DFT results

With DFT (r2SCAN), we obtain for Mg4Na (space group P2_1/m) a volume per atom of 25.0 Å³/atom.
With r2SCAN+D4, we obtain for LaN2STa (space group P4mm) a total magnetic moment per atom of 0.00 μ_B/atom.
Calculations on ordered Hf0.25Zr0.25Ti0.5Mn2 (space group Cm) with DFT (r2SCAN) yield a heat of formation of -0.13 eV per atom.
With DFT (r2SCAN), we obtain for a (103)-oriented surface of BeCo2 (space group I4/mmm) a γ_surf of 2.59 J m-2.
With r2SCAN+rVV10, we obtain for K2SiF6 (KSF) (space group Fm-3m) a K_0 of 29 GPa.
Calculations on IrO6V2 (space group Cmmm) with DFT (r2SCAN) yield a calculated VBM–CBM gap of 0.00 eV.
With DFT (r2SCAN), we obtain for AlBaSn3 (space group I4mm) a total magnetic moment per atom of 0.00 μ_B/atom.
Calculations on BaO6Os2 (space group P-31m) with UppASD on a fit to orders in HSE06 yield an antiferromagnetic ordering temperature T_N taken for the spin dynamics of 647 K, a f_max of the magnon dispersion at 300 K of 35.0 THz and a highest-energy magnon linewidth at 300 K of 2.5 THz.
With DFT (r2SCAN), we obtain for GaGe3N5 (space group P1) a total magnetic moment per atom of 0.00 μ_B/atom.
With DFT (r2SCAN), we obtain for BLiO4Si (space group Pc) a shear modulus of 79 GPa and an E-modulus of 187 GPa.
Calculations on Y4GaN5 (space group R-3m) with DFT (r2SCAN) yield a total magnetic moment per atom of 0.00 μ_B/atom.
With r2SCAN+U, we obtain for Cd3CuO4 (space group P-4m2) a density of 6.79 g/cc and a formation energy ΔE_cp relative to the most competing phases of 99 meV per atom.
With DFT (r2SCAN), we obtain for MoBC (space group P63mc) a density of 7.42 g/cc, a formation energy ΔE_cp relative to the most competing phases of 282 meV per atom, a cohesive energy per atom of 6.55 eV per atom and a DOS at the Fermi level of 0.38 per eV per atom.
Calculations on O6Rh2W (space group P4_2/mnm) with HSEsol yield a volume per atom of 10.4 Å³/atom.
With r2SCAN+rVV10, we obtain for wurtzite magnesium monosulfide (space group P6_3mc) a total magnetic moment per atom of 0.00 μ_B/atom.
Calculations on ordered Hg0.25Zn0.75Se (space group I-42m) (light: lamp, lifetime: 1, gap: HSE06, bands: semilocal) with a photovoltaic cell's simulation (drift-diffusion, with HSE06's gap and AMSET on r2SCAN's bands) yield a PV cell efficiency (lamp illumination) of 25.6 %, an open-circuit photovoltage under lamp light of 0.73 V, a short-circuit current per unit incident power under lamp illumination of 461 mA/W and a FF under lamp light of 76 %.
Calculations on a (112)-oriented surface of GaMnN2 (space group I-42d) with DFT (r2SCAN) yield a γ_surf of 1.36 J m-2.
Calculations on the (111) surface of Sc2Mn3Si (space group C2) with DFT (r2SCAN) yield a γ_surf of 1.69 J m-2.
Calculations on AlC14Cr3Mg14O48 (space group R3) with DFT (r2SCAN) yield a heat of formation of -2.24 eV per atom.
Calculations on BaO5Zn4 (space group Amm2) with DFT (r2SCAN) yield a total magnetic moment per atom of 0.00 μ_B/atom.
Calculations on FeGaGeZn (space group P2_1/c) with DFT (r2SCAN) yield a density of 7.16 g/cc, a cohesive energy per atom of 3.20 eV per atom and a DOS at the Fermi level of 0.075 per eV per atom.
Calculations on Cs2SrSnI6 (space group P63/mmc) with DFT (r2SCAN) yield a calculated minimum direct energy gap of 2.89 eV.
Calculations on GaNiS4Sb (space group P3m1) with r2SCAN+rVV10 (remark: the magnetic order is undecided) yield a total magnetic moment per atom of 0.00 μ_B/atom.
Calculations on NiIn2O5 (space group P42/mbc) with PET-MAD, harmonic, on a structure that the potential relaxed and DFT didn't yield a lowest zone-center optical phonon frequency (MLIP, imaginary shown as negative) of -18 1/cm, a ML-potential frequency of the top Gamma-point phonon excluding the LO shift of 725 1/cm, a minimum phonon frequency over cell-doubling q-points with a machine-learned interatomic potential (negative values denote imaginary frequencies) of -25 1/cm, a largest imaginary phonon frequency from a machine-learning potential (given as negative, 0 if none) of -25 1/cm and an upper limit of the phonon spectrum predicted by an ML potential of 725 1/cm.
With HSE06 with spin-orbit coupling, we obtain for TiGeO3 (space group R-3) a calculated VBM–CBM gap of 1.84 eV.
Calculations on monoclinic tridymite (silicon(IV) oxide) (space group Cc) with PBE0 yield a total magnetic moment per atom of 0.00 μ_B/atom.
Calculations on CuO2Pb (space group Imma) with SCAN yield a density of 8.93 g/cc.
Calculations on Ag3ScTe5Zr (space group P-1) with r2SCAN+rVV10 yield a total magnetic moment per atom of 0.00 μ_B/atom.
Calculations on BeSi5Sr (space group Cmc2_1) with DFT (r2SCAN) yield a K_0 of 80 GPa.
Calculations on FeSiO4 (space group C2/c) with r2SCAN+U yield a calculated VBM–CBM gap of 0.13 eV.
Calculations on the (11-23) surface of CsMg(BF4)3 (space group R-3) with DFT (r2SCAN) yield a γ_surf of 0.38 J m-2.
With hybrid DFT (HSE06), we obtain for ordered BeAs0.5P1.5 (space group Imm2) a calculated minimum direct energy gap of 0.17 eV.